{"compound": "a free-standing (100) film of 6 cation layers cut from antipolar orthorhombic (Pbca) HfO2", "system": "indexed on a 10.0 × 5.2 × 5.0 Å cell, with 1 × (3 O replaced by 2 N) on each face per 26 Å² cell", "method": "r²SCAN+rVV10", "remark": "not checked against measurements; the k-mesh can miss a band edge", "electron affinity (from the bulk band edge, mean of both faces) [eV]": 2.76}
{"compound": "a free-standing (-111) film of 5 cation layers cut from monoclinic (P21/c) ZrO2", "system": "with 5 H2O taken up on each face per 44 Å² cell", "method": "r²SCAN+rVV10", "remark": "not checked against measurements; some molecules are loosely bound and turn easily; sensitive to the arrangement of H; the k-mesh can miss a band edge", "electron affinity (from the bulk band edge, mean of both faces) [eV]": 1.61}
{"compound": "free-standing Hf0.5Zr0.5O2 slab (parent phase: monoclinic P21/c, orientation: (-101), cation layers: 8)", "system": "layered Hf/Zr ordering, 1 adsorbed NH3 per face, 35 Å² surface cell", "method": "r²SCAN+rVV10", "remark": "not checked against measurements; sensitive to the arrangement of H; the k-mesh can miss a band edge", "electron affinity (from the bulk band edge, mean of both faces) [eV]": 0.22}